Computed values

- CaMg<sub>2</sub>Cu<sub>2</sub> [I4/mmm]: r2SCAN+rVV10 density of states within about 0.4 eV of the Fermi energy 0.439 states/eV per atom
- HfWSi [Pnma], gold replacing hafnium (Au<sub>Hf</sub>), sublattice concentration 1/8: r2SCAN+SOC density of states within about 0.4 eV of the Fermi energy 0.319 states/eV per atom
- Ti2CSi [P63/mmc], Ga substituting for Si, 1 in 8: mTASK density of states within about 0.4 eV of the Fermi energy 0.325 states/eV per atom
- hexagonal zirconium monophosphide, scandium replacing zirconium (Sc<sub>Zr</sub>), 25% Sc-doped: HSE06 density of states within about 0.4 eV of the Fermi energy 0.283 states/eV per atom
- Mg<sub>2</sub>FeGa<sub>3</sub> [P6<sub>3</sub>/mmc]: HSE06 density of states within about 0.4 eV of the Fermi energy 0.245 states/eV per atom, degree of spin polarisation around E<sub>F</sub> -6.98 %, maximum local spin moment 2.602 Bohr magnetons
- Y<sub>3</sub>PtAuAgIn<sub>3</sub> [P3]: r²SCAN density of states within about 0.4 eV of the Fermi energy 0.398 states/eV per atom
- Ti<sub>5</sub>Ga<sub>2</sub>N<sub>3</sub> [R-3m], tin replacing titanium (Sn<sub>Ti</sub>) (site 3 of 3), 5% Sn-doped: PBEsol density of states within about 0.4 eV of the Fermi energy 0.453 states/eV per atom
- LaPtGaN [P4/nmm], neutral gallium-on-lanthanum antisite defect (Ga<sub>La</sub>), 32-atom supercell: HSE06 density of states within about 0.4 eV of the Fermi energy 0.258 states/eV per atom
- Ta<sub>3</sub>SiGe<sub>4</sub> [P-43m]: vdW-DF density of states within about 0.4 eV of the Fermi energy 0.854 states/eV per atom, highest Gamma-point phonon wavenumber of the calculated cell 268.8 cm⁻¹
- AuAg<sub>3</sub>In<sub>2</sub> [P3m1]: HISS density of states within about 0.4 eV of the Fermi energy 0.264 states/eV per atom
- CaScPt<sub>2</sub>Al [I-4m2], neutral aluminum-on-calcium antisite defect (Al<sub>Ca</sub>), 25-atom supercell: r2SCAN+rVV10 density of states within about 0.4 eV of the Fermi energy 0.499 states/eV per atom
- Cu<sub>3</sub>Sn [P6<sub>3</sub>/mmc], arsenic replacing copper (As<sub>Cu</sub>), sublattice concentration 1/18: rev-vdW-DF2 density of states within about 0.4 eV of the Fermi energy 0.286 states/eV per atom
- MgNi<sub>4</sub>Sb [F-43m], indium replacing magnesium (In<sub>Mg</sub>), sublattice concentration 1/4: r²SCAN density of states within about 0.4 eV of the Fermi energy 0.900 states/eV per atom
- W<sub>2</sub>TiSi<sub>2</sub>C<sub>5</sub> [R3m]: SOGGA11 density of states within about 0.4 eV of the Fermi energy 0.400 states/eV per atom
- LaV<sub>2</sub>Si<sub>2</sub>C [P4/mmm], lead replacing silicon (Pb<sub>Si</sub>), sublattice concentration 1/8: HSEsol density of states within about 0.4 eV of the Fermi energy 0.393 states/eV per atom
- Ir3CoCu2Al6 [Pmm2]: r²SCAN density of states within about 0.4 eV of the Fermi energy 0.308 states/eV per atom, degree of spin polarisation around E<sub>F</sub> -9.66 %, maximum local spin moment 1.013 Bohr magnetons
- La<sub>2</sub>AgCu [Pmn2<sub>1</sub>]: r²SCAN density of states within about 0.4 eV of the Fermi energy 0.862 states/eV per atom
- In4NP2As [Pmm2], Sb substituting for N, 1 in 4: LDA density of states within about 0.4 eV of the Fermi energy 0.077 states/eV per atom
- Y<sub>2</sub>IrIn [P4/mmm]: r2SCAN+SOC density of states within about 0.4 eV of the Fermi energy 0.536 states/eV per atom
- Ti<sub>4</sub>RuIr<sub>7</sub>Al<sub>4</sub> [I4<sub>1</sub>/amd], distant pair: vdW-DF-cx density of states within about 0.4 eV of the Fermi energy 0.303 states/eV per atom
- LaIr3Zn2 [P6/mmm], neutral Zn interstitial, 36-atom cell: N12 density of states within about 0.4 eV of the Fermi energy 0.748 states/eV per atom
- Mg<sub>2</sub>YPd<sub>3</sub> [P4/mmm], lanthanum replacing yttrium (La<sub>Y</sub>), sublattice concentration 1/4: HSE12s density of states within about 0.4 eV of the Fermi energy 0.379 states/eV per atom
- Sr5Ca2 [C2/c]: SOGGA density of states within about 0.4 eV of the Fermi energy 1.555 states/eV per atom
- RuIr<sub>6</sub>Ga [P4/mmm], zinc replacing gallium (Zn<sub>Ga</sub>), sublattice concentration 1/4: r2SCAN+SOC density of states within about 0.4 eV of the Fermi energy 0.700 states/eV per atom